First-principles data

## amorphous HfO2 surface with an OH density of 6.7 nm⁻², bis(cyclopentadienyl)dimethylhafnium adsorbed, 1.19 nm² cell
r2SCAN+rVV10 results
remark: one patch of a glass that a learned potential made
supercell dipole moment change due to adsorption, positive when the positive end points to the vacuum: -0.07 e Å
ZPVE contribution to the adsorption energy: 0.03 eV
harmonic-limit adsorption entropy at 250 °C, 1 bar: -190 J/(mol K)

## zirconium solute at the Σ9 (114)[1-10] coincidence-site-lattice symmetric tilt boundary in bcc molybdenum, one solute atom per 0.84 nm²
r2SCAN meta-GGA results
remark: only its sign was checked against measurements
Rice-Wang strengthening energy per solute atom (positive = strengthening, negative = embrittling), solute in its most stable site on either fracture surface: 0.32 eV
ΔW_sep per unit area with the solute on its preferred fracture surface, at the most stable site: 0.06 J/m^2

## adsorbed H2 on Si–Ti-terminated C54-TiSi2(131) (lattice constants ordered a < b < c)
optB88-vdW//rev-vdW-DF2 results
remark: the same calculation in rev-vdW-DF2 missed its lab check
energy of adsorption (negative = exothermic): -0.38 eV

## tetragonal (P42/nmc) HfO2 with La on 3.12% of the cation sites and Ta on 3.12% of the cation sites, stress-free, one quasi-random Hf30LaTaO64 cell
r2SCAN+rVV10 results
remark: the tetragonal cell is distorted, and is tetragonal only on average
effective CN of La: 7.8
d_mean(La), bond length: 2.403 angstrom
effective CN of Hf: 6.5
d_mean(Hf), bond length: 2.131 angstrom
effective CN of Ta: 5.6
d_mean(Ta), bond length: 1.996 angstrom

## an isolated pair of neutral C and Ne atoms, lowest electronic state found, positive if the Ne end is positive
scalar-relativistic r2SCAN results
net electric dipole at a pair distance of 0.7 Å: 5.37 D
net electric dipole at a pair distance of 0.8 Å: 5.21 D
net electric dipole at a pair distance of 0.9 Å: 4.89 D
net electric dipole at a pair distance of 1 Å: 4.55 D
net electric dipole at a pair distance of 1.1 Å: 4.19 D
net electric dipole at a pair distance of 1.2 Å: 3.77 D

## corundum (Al2O3), Al-site W, in its lowest form at each charge
HSE06 hybrid DFT results
remark: the supercell may bias an open shell's anisotropy; not checked against measurements
sensitivity of the defect formation energy to biaxial tensile strain in the (001) plane, charge state +2, electron chemical potential at the VBM: -64 meV/%
lowest slope of formation energy vs. tensile strain among defect orientations, uniaxial stress along [100], charge +2, Fermi level at the valence band maximum: -42 meV/%
strain coefficient of the formation energy (tension positive) for uniaxial loading along [100] with free lateral relaxation, most positive over orientations, charge +2, Fermi level at EV: 4 meV/%

## a-SiCN:H with 39 at.% H (modeled as Si36N22C28H54), reaction Si-N + HF → Si-F + H-N of one molecule with one Si-N bond, at one 1.72 Å bond picked as typical, with the attacked Si bonded to 3 N and 1 C, and the leaving N to 1 H and 2 Si at angles of 118° and 128° to the bond
transition-state theory on r2SCAN+rVV10 results
remark: not checked against measurements; the glass is a bond-switching model; other bonds change too; the highest of 3 saddles; rough, as the saddle's unstable mode wasn't resolved; a higher saddle may lie on the way; no tunnelling or back reaction
log10 of the pre-exponential factor in s⁻¹ at 25 °C, including the zero-point contribution: 10.3
base-10 logarithm of the unimolecular rate constant in s⁻¹ for reaction of the pre-reactive complex at 400 °C: 3.1
log10 per-bond rate (s⁻¹, equilibrated with 1 bar of gas, 400 °C): -0.6
log10 of the pre-exponential factor in s⁻¹ at 400 °C, including the zero-point contribution: 10.7
base-10 logarithm of the unimolecular rate constant in s⁻¹ for reaction of the pre-reactive complex at 900 °C: 6.4
log10 per-bond rate (s⁻¹, equilibrated with 1 bar of gas, 900 °C): 1.7

## a (100) superlattice of rutile TiO2 and HfO2, 2 and 2 cation planes in turn, stress-free, space group Pc, the ideal rutile cell's axes
PBEsol on r2SCAN+rVV10 geometries results
remark: not checked against measurements
a-axis Born effective charge averaged over the O atoms: -2.84 e
mean oxygen dynamical effective charge along the b axis: -2.88 e
avg. O Born effective charge (BEC, cc component): -3.11 e

## Pca2₁ Hf0.5Zr0.5O2 with 3.12% Mg on cation sites, compensated by vacancies on 1.56% of O sites, (001) film at -2% biaxial strain, one quasi-random Zr16Hf15MgO63 cell, uniform polarization reversal with oxygen crossing the cation planes, through Pbcm
DFT-LDA results
remark: the same calculation in r2SCAN+rVV10 missed its lab check; real films switch at far lower fields
intrinsic coercive field from max. dE/dP along the path, forward switching: 19.3 MV/cm
Ec (intrinsic, max. path slope, backward): 19.4 MV/cm

## gas-phase dissociative ionization e⁻ + Ti(OiPr)4 → Ti(OiPr)3⁺ + OiPr + 2 e⁻
r2SCAN-D4//ωB97X-D3(BJ) results
remark: not checked against measurements
thermochemical onset at 0 K: 10.26 eV

## gas-phase dissociative electron attachment e⁻ + TiCp(NH2) → TiCp + NH2⁻
B2GP-PLYP-D3(BJ)//ωB97X-D3(BJ) results
remark: not checked against measurements; a ground state's spin is unsure
thermochemical onset at 0 K: 3.60 eV

## Cl on O's site in amorphous In-Zn oxide (In:Zn = 1:2), at an O site originally bonded to Zn at 1.96 Å, Zn at 2.03 Å, In at 2.06 Å, In at 2.46 Å
DD-PBE0 results
remark: a learned potential made the glass; not checked against measurements; one site in one model; the ion has left its site, so it's more like an interstitial near a neutral vacancy; a lower form of another sort isn't counted
(+/-) level's depth below the conduction band minimum: -0.18 eV

## amorphous phase of In-Ga-Zn-O with 1:1:2 cation stoichiometry, O atom (bonded to 1 Ga and 3 Zn; to 1 Ga and 2 Zn without the defect; 2.42 Å from the defect) at interstitial H (charge -1; as H on metal; nearest metals Zn at 1.7 Å, Zn at 1.8 Å, Ga at 2.2 Å, Zn at 2.9 Å and Zn at 3.1 Å)
r2SCAN meta-GGA results
remark: such values missed their lab check; a learned potential made the glass; usually not the lowest form at this charge; includes a lasting rearrangement of the glass
¹⁷O quadrupole coupling C_Q (eQV_zz/h): 2.18 MHz
quadrupolar asymmetry parameter ηQ: 0.45

## Rh atom dissolved interstitially in amorphous HfO2, charge +3, mean over cells' lowest sites
r2SCAN meta-GGA results
remark: this method missed its lab check; a learned potential made the glass
distance from Rh to its nearest neighbor: 1.99 angstrom

## amorphous In-Ga oxide (In:Ga = 1:1), In atom (bonded to 6 O at 2.09 to 2.27 Å), defect-free, quenched sample 3
r2SCAN meta-GGA results
remark: such values missed their lab check, which had only other elements; a learned potential made the glass
indium-115 quadrupolar coupling C_Q: 188 MHz
quadrupolar asymmetry parameter ηQ: 0.38

## amorphous phase of In-Ga-Zn-O with 2:1:1 cation stoichiometry, O atom (bonded to 2 In and 2 Ga; 3.01 Å from the defect) at an O vacancy (charge 0; the missing O was bonded to 2 In and 2 Zn; nearest metals In at 1.3 Å, In at 1.8 Å, Zn at 2.3 Å, Zn at 2.7 Å and Ga at 3.5 Å)
HSE06 on r2SCAN geometries results
remark: such values missed their lab check; a learned potential made the glass; includes a lasting rearrangement of the glass; the sign means little, as η is near 1
¹⁷O quadrupole coupling C_Q (eQV_zz/h): 2.53 MHz

## BOCH(CH2N(CH3)2)(CH3)* on Cu(111)
optB88-vdW//rev-vdW-DF2 results
remark: the same calculation in rev-vdW-DF2 missed its lab check
formation energy relative to BH3(g), H2O(g), CH4(g), NH3(g) and H2(g): 2.39 eV

## amorphous Ta2O5 surface with an OH density of 4.7 nm⁻², reaction O-H* + TaCl5 → O-TaCl4* + HCl (first ligand exchange), 1.27 nm² cell
transition-state theory on RPBE//r2SCAN+rVV10 results
remark: r2SCAN+rVV10 missed its lab check on barriers; one patch of a glass that a learned potential made; other bonds change too; the products lie above the transition state
log k (base 10, s⁻¹) referenced to the adsorbed state, T = 100 °C: 9.7
log k (base 10, s⁻¹) referenced to the adsorbed state, T = 200 °C: 10.5
log k (base 10, s⁻¹) referenced to the adsorbed state, T = 300 °C: 11.1
log k (base 10, s⁻¹) referenced to the adsorbed state, T = 400 °C: 11.5

## NiAl in Pm-3m, freestanding 0.61-nm-thick (110)-oriented thin film, 3 atomic layers, 300 K, current along [001], by projection on atomic spheres
r2SCAN meta-GGA results
relative contribution of atomic layer 1 from the top (aluminum and nickel) to the ballistic conductance: 35.1 %
relative contribution of atomic layer 2 from the top (aluminum and nickel) to the ballistic conductance: 29.9 %

## clean (-111)-oriented monoclinic ZrO2 surface, surface Zr atom (bonded to 6 O, and to F of the adsorbate; 1.2 Å below the adsorbate-free surface's top heavy atom) beside reacted F2 (split into 2 × F (on Zr)), coverage 0.75 per nm²
HSE06 ΔSCF on r2SCAN+rVV10 geometries results
remark: its lab check passed, but had no case like this; its calibration, in a metal, may not carry over; other products may be lower; less sure for a transition metal in a compound
Zr 3d5/2 core-electron binding energy (CEBE) from the adsorbate-free substrate's vacuum level on a scale anchored to one measured line: 187.17 eV

## Ni5Ga3 in Cmmm, with the a axis shorter than b
RPBE results
remark: not checked against measurements
ballistic conductance per unit area across the (111) plane: 0.563 ×10¹⁵ S/m²
mean ballistic G/A, averaged over all planes: 0.560 ×10¹⁵ S/m²

## the gas-phase ion-pair formation e⁻ + IrO2(OH) → IrO(OH)⁺ + O⁻ + e⁻
CCSD(T)//ωB97X-D3(BJ) results
remark: not checked against measurements; some of this molecule's thresholds have a large triples correction
thermochemical onset at 0 K: 12.88 eV

## rutile GeO2 in P42/mnm, Ga on Ge's site, in its lowest form at each charge
HSEsol results
remark: not checked against measurements
V_rel (q = -1, EF = VBM): 3.0 Å³
relaxation volume for q = -1, EF at the CBM: -5.3 Å³
sensitivity of the defect formation energy to biaxial tensile strain in the (001) plane, charge state -1, electron chemical potential at the VBM: -60 meV/%
dE_f/dε (uniaxial stress ∥ [100], tensile ε > 0, q = -1, EF = E_VBM): -16 meV/%

## CoSi in P2_13, Co self-interstitial
RPBE + dilute-defect thermodynamics results
remark: not checked against measurements
E_f,eff (low T, stoichiometric composition): 4.24 eV

## reactant complex of the gas-phase ligand exchange MoOCl4 + SiH3N(CH3)2 → MoO(N(CH3)2)Cl3 + SiH3Cl, singlet
ωB97X-D3(BJ) results
Si–Cl separation for the bond created by the reaction: 3.16 angstrom
silicon-chlorine bond order from Mayer analysis for the bond that the reaction forms: 0.07

## gas-phase EI fragmentation GaF2(NH2) + e⁻ → [GaF(NH2)]⁺ + F + 2e⁻
PBE0-D3(BJ)//ωB97X-D3(BJ) results
remark: not checked against measurements
thermochemical onset at 0 K: 13.12 eV

## β-Si3N4 in P6_3/m, H at an interstitial site next to a N vacancy, charge -1, spin 1/2, on the N site with 3 Si at a mean 1.74 Å, about C1 symmetry, nucleus: Si with 4 N at 1.71 to 1.74 Å, 5.48 Å from the atom with the most spin
DD-PBE0 on HSE06 geometries results
remark: this charge is never the stable one
atomic spin population (Voronoi partitioning): 0.011 electrons

## amorphous hydrogenated silicon carbide (a-SiC:H) containing 42 at.% hydrogen (Si40C44H60 model), one NH3 molecule, at one cell's bottleneck, centred 1.63 Å from the nearest atom of the undisturbed glass, closest contact H to H 1.65 Å, at the transition state
r2SCAN+rVV10 results
remark: the glass is a bond-switching model; a lower path may be missing
rigid-host harmonic ω_max of the guest: 3620 cm^-1
2nd highest harmonic normal-mode frequency of the gas species with the glass network fixed: 3570 cm^-1
ω_harm of the guest (3rd highest mode, fixed host): 3450 cm^-1
4th highest harmonic vibrational wavenumber of the guest in the rigid glass: 1630 cm^-1
5th highest harmonic vibrational wavenumber of the guest in the rigid glass: 1610 cm^-1
6th highest harmonic vibrational wavenumber of the guest in the rigid glass: 1020 cm^-1

## low-cristobalite SiO2(101) carrying 4.9 single silanol (≡Si–OH) sites per nm², etch step (*NH)2(*O)SiF + H2O(g) → (*NH)2SiF(OH) + *OH (H2O breaking the Si-O back bond; NH in place of two of the site's O neighbours), 1.63 nm² cell
r2SCAN+rVV10 results
remark: charges from the smooth valence density
Σq_Bader (gas-derived atoms, TS): -0.07 e
overall Bader (AIM) charge on the atoms of gas-phase origin with the products adsorbed on the surface: -0.12 e

## SrPtSi in P2_13, r2SCAN structure
r2SCAN with spin–orbit coupling + Boltzmann transport with a constant mean free path results
remark: not checked against measurements
relative resistivity change in a transverse magnetic field (orbital effect, averaged over three axes, B times mean free path of 100 T nm): 1.2 %
relative resistivity change in a transverse magnetic field (orbital effect, averaged over three axes, B times mean free path of 1000 T nm): 45 %
orbital Δρ/ρ (B ∥ I, three-axis average, Bℓ = 100 T nm): 0.43 %
orbital Δρ/ρ (B ∥ I, three-axis average, Bℓ = 1000 T nm): 6.8 %

## the Σ11 (77-1)/(-5-57)[1-10] asymmetric tilt grain boundary in fcc Ir
GGA-PBEsol results
remark: not checked against measurements
interfacial work of separation: 4.58 J/m^2

## gas-phase dissociation PGMEA⁺ (rearranged) → CH3OCH2CH(O)CH3 + CH3CO⁺, parent molecule: 1-methoxy-2-propyl acetate
ωB97M-V//ωB97X-D3(BJ) results
remark: not checked against measurements
dissociation energy D_0: 2.84 eV